{"formula": "amorphous In-Ga-O with In:Ga = 1:5", "case": "O atom (bonded to 2 In and 1 Ga; 3.97 Å from the defect) at an O vacancy holding one H (charge -1; as H on metal; the missing O was bonded to 1 In and 2 Ga; nearest metals In at 1.9 Å, Ga at 2.0 Å, Ga at 2.8 Å, Ga at 3.5 Å and Ga at 3.6 Å)", "xc": "r²SCAN", "remark": "such values missed their lab check; a learned potential made the glass; it may ionize in a larger cell; metals trap two of the electrons, and in HSE06 such forms are almost never as stable as charge +1", "nuclear quadrupole coupling constant C_Q of ¹⁷O [MHz]": 5.64, "asymmetry parameter of the nuclear quadrupole interaction": 0.25}
{"formula": "m-zirconium oxide", "case": "Oᵢ-Ti_Zr associate, charge -1, spin 1/2, about C1 symmetry, nucleus: O with 3 Zr at 2.05 to 2.18 Å, 2.53 Å from the atom with the most spin", "xc": "PBEsol on HSE06 geometries", "remark": "this charge is never the stable one", "¹⁷O isotropic hyperfine coupling constant [MHz]": -5.94, "A_dip(¹⁷O) (A∥ = A_iso + 2A_dip) [MHz]": -7.39, "atomic spin population (Voronoi partitioning) [electrons]": 0.045}
{"formula": "wet-etch step in which H₃PO₄ in water breaks the Cd-S bond of the CdS cluster model Cd(OH)(H₂O)₂-SH", "case": "+3 explicit H₂O, c(etchant) = 1 mol/L, metal first coordinates the entering group, alternative to the most favorable path found", "xc": "LC-ωPBE-D3(BJ)/SMD//B3LYP-D4", "remark": "this method missed its lab check; the metal has fewer neighbors than in many solids, so may react far more easily than its film; the metal may hold too few waters; ωB97M-V's barriers on metals are below measured ones", "overall free-energy barrier ΔG‡ (25 °C, largest climb from the reactants or any earlier minimum) [kJ/mol]": 49.7}
{"formula": "ZrSi2", "sg": "Cmcm", "case": "Cl on Si's site near Si on Zr's site", "xc": "GGA-PBEsol", "remark": "not checked against measurements", "formation energy relative to that of off-center Cl on Zr's site [eV]": -0.21}